Simulation summary

Calculations on the gas-phase reaction LaCp3 + HF → LaCp2F + CpH with transition-state theory on r2SCAN-D4//PBE0-D3(BJ) (remark: not checked against measurements; the saddle lies below the separated products; the reactants first form a complex; the barrier from the reactants' complex may be much higher; at the collision or kT/h limit) yield a log10 of the pseudo-first-order rate constant in s⁻¹ at 100 Pa of co-reactant and 200 °C of 6.9.

Calculations on the gas-phase reaction Ni(MeCp)2 + NH3 → Ni(MeCp)(NH2) + MeCpH with transition-state theory on ωB97M(2)//PBE0-D3(BJ) (remark: not checked against measurements; the barrier from the reactants' complex may be much higher) yield a log10 of the pseudo-first-order rate constant in s⁻¹ at 100 Pa of co-reactant and 200 °C of -16.3, a log10 of the pseudo-first-order rate constant in s⁻¹ at 100 Pa of co-reactant and 300 °C of -13.1 and a log10 of the pseudo-first-order rate constant in s⁻¹ at 100 Pa of co-reactant and 400 °C of -10.8.

Calculations on the gas-phase reaction WO2F2 + H2 → WO2HF + HF with transition-state theory on r2SCAN-D4//PBE0-D3(BJ) (remark: not checked against measurements) yield a log10 of the pseudo-first-order rate constant in s⁻¹ at 100 Pa of co-reactant and 200 °C of -10.8, a log10 of the pseudo-first-order rate constant in s⁻¹ at 100 Pa of co-reactant and 300 °C of -8.2 and a log10 of the pseudo-first-order rate constant in s⁻¹ at 100 Pa of co-reactant and 400 °C of -6.4.

With transition-state theory on PBE0-D3(BJ)//ωB97M-V, we obtain for the gas-phase reaction Ru(acac)2(cod) + H2 → RuH(acac)(cod) + Hacac (acac: acetylacetonato, cod: 1,5-cyclooctadiene) (remark: not checked against measurements; oxidative addition wasn't searched) a log10 of the pseudo-first-order rate constant in s⁻¹ at 100 Pa of co-reactant and 200 °C of -4.3, a log10 of the pseudo-first-order rate constant in s⁻¹ at 100 Pa of co-reactant and 300 °C of -2.8 and a log10 of the pseudo-first-order rate constant in s⁻¹ at 100 Pa of co-reactant and 400 °C of -1.8.

With transition-state theory on r2SCAN-D4//PBE0-D3(BJ), we obtain for the gas-phase reaction Al(hfac)3 + H2O → Al(OH)(hfac)2 + Hhfac (hfac: hexafluoroacetylacetonato) (remark: not checked against measurements; the saddle lies below the separated products; the barrier from the reactants' complex may be much higher) a log10 of the pseudo-first-order rate constant in s⁻¹ at 100 Pa of co-reactant and 200 °C of -6.7, a log10 of the pseudo-first-order rate constant in s⁻¹ at 100 Pa of co-reactant and 300 °C of -5.0 and a log10 of the pseudo-first-order rate constant in s⁻¹ at 100 Pa of co-reactant and 400 °C of -3.8.

With transition-state theory on CCSD(T)//PBE0-D3(BJ), we obtain for the gas-phase reaction BF3 + H2O → BF2(OH) + HF (remark: not checked against measurements; the barrier from the reactants' complex may be much higher) a log10 of the pseudo-first-order rate constant in s⁻¹ at 100 Pa of co-reactant and 200 °C of -5.3, a log10 of the pseudo-first-order rate constant in s⁻¹ at 100 Pa of co-reactant and 300 °C of -3.8 and a log10 of the pseudo-first-order rate constant in s⁻¹ at 100 Pa of co-reactant and 400 °C of -2.8.

Calculations on the gas-phase reaction MoCl5 + SiH4 → MoHCl4 + SiH3Cl with transition-state theory on r2SCAN-D4//PBE0-D3(BJ) (remark: not checked against measurements) yield a log10 of the pseudo-first-order rate constant in s⁻¹ at 100 Pa of co-reactant and 200 °C of -3.7, a log10 of the pseudo-first-order rate constant in s⁻¹ at 100 Pa of co-reactant and 300 °C of -2.6 and a log10 of the pseudo-first-order rate constant in s⁻¹ at 100 Pa of co-reactant and 400 °C of -1.8.

With transition-state theory on CCSD(T)//PBE0-D3(BJ), we obtain for the gas-phase reaction WCl5 + SiH4 → WHCl4 + SiH3Cl (remark: not checked against measurements; spin-orbit coupling is treated only roughly) a log10 of the pseudo-first-order rate constant in s⁻¹ at 100 Pa of co-reactant and 200 °C of -4.2, a log10 of the pseudo-first-order rate constant in s⁻¹ at 100 Pa of co-reactant and 300 °C of -3.0 and a log10 of the pseudo-first-order rate constant in s⁻¹ at 100 Pa of co-reactant and 400 °C of -2.1.

Calculations on the gas-phase reaction Ti(NEt2)4 + H2 → TiH(NEt2)3 + HNEt2 with transition-state theory on ωB97M(2)//PBE0-D3(BJ) (remark: not checked against measurements) yield a log10 of the pseudo-first-order rate constant in s⁻¹ at 100 Pa of co-reactant and 200 °C of -9.8, a log10 of the pseudo-first-order rate constant in s⁻¹ at 100 Pa of co-reactant and 300 °C of -7.6 and a log10 of the pseudo-first-order rate constant in s⁻¹ at 100 Pa of co-reactant and 400 °C of -6.0.

With transition-state theory on r2SCAN-D4//PBE0-D3(BJ), we obtain for the gas-phase reaction GaMe2(OiPr) + H2O → GaMe2(OH) + iPrOH (remark: not checked against measurements; the saddle lies below the separated products; the reactants first form a complex; the barrier from the reactants' complex may be much higher; at the collision or kT/h limit) a log10 of the pseudo-first-order rate constant in s⁻¹ at 100 Pa of co-reactant and 200 °C of 7.0.

With transition-state theory on r2SCAN-D4//PBE0-D3(BJ), we obtain for the gas-phase reaction Y(iPr-amd)3 + H2O → Y(OH)(iPr-amd)2 + HiPr-amd (iPr-amd: N,N'-diisopropylacetamidinato) (remark: not checked against measurements; the saddle lies below the separated products; the reactants first form a complex; the barrier from the reactants' complex may be much higher) a log10 of the pseudo-first-order rate constant in s⁻¹ at 100 Pa of co-reactant and 200 °C of 6.3, a log10 of the pseudo-first-order rate constant in s⁻¹ at 100 Pa of co-reactant and 300 °C of 6.6 and a log10 of the pseudo-first-order rate constant in s⁻¹ at 100 Pa of co-reactant and 400 °C of 5.8.

Calculations on the gas-phase reaction Ba(dmap)2 + H2O → Ba(OH)(dmap) + Hdmap (dmap: 1-dimethylamino-2-propoxo) with transition-state theory on PBE0-D3(BJ) (remark: not checked against measurements; the saddle lies below the separated products; the reactants first form a complex; the barrier from the reactants' complex may be much higher) yield a log10 of the pseudo-first-order rate constant in s⁻¹ at 100 Pa of co-reactant and 200 °C of 5.7 and a log10 of the pseudo-first-order rate constant in s⁻¹ at 100 Pa of co-reactant and 300 °C of 6.5.